crystal & case & method & remark & Fermi level, counted upwards from the conduction band minimum, at which the ion takes two electrons and parts into a neutral O vacancy and a distant ion (charge +1) [eV] \\
\hline
fluorine substituting for oxygen in amorphous indium zinc oxide with In:Zn = 2:1 & at the oxygen site with four indium nearest neighbours at 2.10, 2.18, 2.26 and 2.26 Å prior to defect formation & HSE06 & a learned potential made the glass; not checked against measurements; one site in one model & 0.83 \\
Cl_O in amorphous In-Ga-Zn-O (In:Ga:Zn = 2:1:1) & O site with initial bond lengths O–Ga = 1.86 and 1.88 Å, O–Zn = 2.10 Å, O–In = 2.14 Å & HISS & a learned potential made the glass; not checked against measurements; one site in one model & -0.17 \\
Cl_O defect in amorphous InGaZnO$_{4}$ with a low mass density of 5.53 g cm⁻³ & O site, first coordination shell in the undefected structure: 2 Ga (1.81, 1.90 Å) + 1 In (2.14 Å) & HSE06 & a learned potential made the glass; not checked against measurements; one site in one model & 0.21 \\
F_O in amorphous In-Ga-Zn-O (In:Ga:Zn = 1:3:6) & parent site O, CN = 4: Ga (1.93 Å), Zn (1.96, 1.99, 2.05 Å) & HSE06 (relaxed in HSE06) & a learned potential made the glass; not checked against measurements; one site in one model; includes a lasting rearrangement of the glass & 0.63 \\
fluorine substituting for oxygen in amorphous indium zinc oxide with In:Zn = 1:3 & at the oxygen site with four zinc nearest neighbours at 1.92, 1.96, 1.99 and 2.02 Å prior to defect formation & HSE06 & a learned potential made the glass; not checked against measurements; one site in one model; includes a lasting rearrangement of the glass & 0.92 \\
F on O's site in amorphous In-Ga-Zn oxide (In:Ga:Zn = 1:1:4) & at an O site originally bonded to Ga at 1.84 Å, Zn at 1.99 Å, In at 2.18 Å, Zn at 2.25 Å & DD-PBE0 & a learned potential made the glass; not checked against measurements; one site in one model & 0.10 \\
fluorine substituting for oxygen in amorphous gallium zinc oxide with Ga:Zn = 5:1 & O site, first coordination shell in the undefected structure: 2 Ga (1.81, 1.84 Å) + 1 Zn (2.08 Å) & HSE06 & a learned potential made the glass; not checked against measurements; one site in one model & -0.32 \\
Cl_O in a-Ga$_{2}$O$_{3}$ & at an O site with original Ga–O bond lengths of 1.79, 1.86 and 1.98 Å & DD-PBE0 & a learned potential made the glass; not checked against measurements; one site in one model & -0.88 \\